DFT results

| Compound | Symmetry | Functional | Result |
|---|---|---|---|
| Cs₂NaNpBr₆ | #225 | r²SCAN+rVV10 | minimum Na–Br interatomic distance 2.83 Å; minimum Np–Br interatomic distance 2.86 Å; minimum Cs–Br interatomic distance 4.03 Å |
| BaMnVF7 | C2/c | r²SCAN+U | minimum V–F interatomic distance 1.92 Å; minimum Mn–F interatomic distance 2.03 Å; minimum Ba–F interatomic distance 2.63 Å |
| La₂IrPt₃Si₄ | #115 | r2SCAN | minimum Pt–Si interatomic distance 2.45 Å; minimum Ir–Si interatomic distance 2.49 Å; minimum La–Pt interatomic distance 3.23 Å |
| Y₃Ni₄Sn₂Si₂ | #71 | r2SCAN | minimum Ni–Si interatomic distance 2.29 Å; minimum Ni–Sn interatomic distance 2.63 Å; minimum Y–Si interatomic distance 2.98 Å; minimum Y–Ni interatomic distance 3.00 Å |
| ZnMnWO₆ | #102 | r²SCAN+U | minimum Mn–O interatomic distance 1.89 Å; minimum W–O interatomic distance 1.89 Å; minimum Zn–O interatomic distance 2.04 Å |
| Ni2AuGa | P4/mmm | r2SCAN | minimum Ni–Au interatomic distance 2.61 Å; minimum Ni–Ga interatomic distance 2.61 Å |
| MgMn₂V₂O₈ | #38 | r²SCAN+U | minimum V–O interatomic distance 1.65 Å; minimum Mg–O interatomic distance 1.95 Å; minimum Mn–O interatomic distance 2.09 Å |
| La₂Pd₄Zn₃ | #64 | r2SCAN | minimum Pd–Zn interatomic distance 2.57 Å; minimum La–Pd interatomic distance 2.95 Å |
| K₂SrPbCl₆ | #14 | r²SCAN+rVV10 | minimum Sr–Cl interatomic distance 2.86 Å; minimum Pb–Cl interatomic distance 2.87 Å; minimum K–Cl interatomic distance 3.09 Å |
| K₄Sr(CN₂)₃ | #229 | r2SCAN | minimum C–N interatomic distance 1.24 Å; minimum Sr–N interatomic distance 2.65 Å; minimum K–N interatomic distance 2.84 Å |
| Cs₂SiTeS₂ | #12 | r²SCAN+rVV10 | minimum Si–S interatomic distance 2.07 Å; minimum Si–Te interatomic distance 2.47 Å; minimum Cs–S interatomic distance 3.47 Å |
| ordered Ba₁.₅Sr₁.₅Ag₂ | #38 | r2SCAN | shortest Ag–Ag bond length 2.92 Å; minimum Sr–Ag interatomic distance 3.45 Å; minimum Ba–Ag interatomic distance 3.52 Å |
| LaIr₃P₂ | #12 | r2SCAN | minimum Ir–P interatomic distance 2.26 Å; minimum La–P interatomic distance 2.99 Å; minimum La–Ir interatomic distance 3.07 Å |
| Ti₃Ir₂Sn₃ | #189 | r2SCAN | minimum Ti–Ir interatomic distance 2.75 Å; minimum Ir–Sn interatomic distance 2.81 Å |
| Rb₂Cu₃InF₁₂ | #12 | r2SCAN | minimum Cu–F interatomic distance 1.89 Å; minimum In–F interatomic distance 2.03 Å; minimum Rb–F interatomic distance 2.90 Å |
| Cs2LiAuCl6 | I4/mmm | r²SCAN+rVV10 | minimum Li–Cl interatomic distance 2.25 Å; minimum Au–Cl interatomic distance 2.31 Å; minimum Cs–Cl interatomic distance 3.61 Å |
| Rb₂GaAs₂ | #14 | r²SCAN+rVV10 | minimum Ga–As interatomic distance 2.36 Å; minimum Rb–As interatomic distance 3.38 Å |
| Ti₆ZnAl | #123 | r2SCAN | shortest Ti–Ti bond length 2.84 Å; minimum Ti–Zn interatomic distance 2.84 Å; minimum Ti–Al interatomic distance 2.85 Å |
| Tl₃CuZn₂F₉ | #12 | r²SCAN+U | minimum Cu–F interatomic distance 1.96 Å; minimum Zn–F interatomic distance 1.99 Å; minimum Tl–F interatomic distance 2.78 Å |
| LaNiRhSnP | #129 | r2SCAN | minimum Rh–P interatomic distance 2.35 Å; minimum Ni–P interatomic distance 2.40 Å; minimum Rh–Sn interatomic distance 2.69 Å; minimum La–Ni interatomic distance 3.07 Å |
| Sr₂Pt₃AuZn₄ | #115 | r2SCAN | minimum Pt–Zn interatomic distance 2.50 Å; minimum Au–Zn interatomic distance 2.58 Å; minimum Sr–Zn interatomic distance 3.34 Å |
| ScHf2Ru3 | P-3m1 | r2SCAN | minimum Hf–Ru interatomic distance 2.75 Å; minimum Sc–Ru interatomic distance 2.77 Å |
| diindium tritelluride (In₂Te₃) | #8 | r²SCAN+rVV10 | minimum In–Te interatomic distance 2.81 Å |
| MnNi2Au | I4/mmm | r2SCAN | minimum Mn–Ni interatomic distance 2.62 Å; minimum Ni–Au interatomic distance 2.62 Å |
| Sc₆AsP₂Se₃ | #12 | r2SCAN | minimum Sc–P interatomic distance 2.60 Å; minimum Sc–As interatomic distance 2.67 Å; minimum Sc–Se interatomic distance 2.75 Å |
| Li₄GdOsO₆ | #5 | r2SCAN | minimum Li–O interatomic distance 1.98 Å; minimum Os–O interatomic distance 1.98 Å; minimum Gd–O interatomic distance 2.26 Å |
| SrBi₄Si₃O₁₃ | #173 | r2SCAN | minimum Si–O interatomic distance 1.62 Å; minimum Bi–O interatomic distance 2.19 Å; minimum Sr–O interatomic distance 2.57 Å |
| Cr₂Ni₅Rh | #71 | r2SCAN | minimum Cr–Ni interatomic distance 2.53 Å; minimum Cr–Rh interatomic distance 2.53 Å; shortest Ni–Ni bond length 2.53 Å |
| BaAu2SnTe4 | I222 | r²SCAN+rVV10 | minimum Au–Te interatomic distance 2.61 Å; minimum Sn–Te interatomic distance 2.78 Å; minimum Ba–Te interatomic distance 3.61 Å |
| K2Li(SCN)3 | Pna21 | r2SCAN | minimum C–N interatomic distance 1.18 Å; minimum C–S interatomic distance 1.63 Å; minimum Li–N interatomic distance 2.00 Å; minimum K–N interatomic distance 2.89 Å |
| Pu₆VO₁₂ | #148 | r2SCAN | minimum V–O interatomic distance 2.07 Å; minimum Pu–O interatomic distance 2.25 Å |
| Ti₈C₄N₃ | #12 | r2SCAN | minimum Ti–C interatomic distance 2.07 Å; minimum Ti–N interatomic distance 2.12 Å |